crystal & space group & theory & average DOS within approximately ±0.2 eV of the Fermi level [states/eV per atom] & spin polarization near E$_{F}$ [%] & highest spin magnetic moment among all atomic sites [Bohr magnetons] \\
\hline
WReSSe$_{3}$ & P3m1 & r2SCAN+rVV10 & 0.395 & 70.49 & 0.842 \\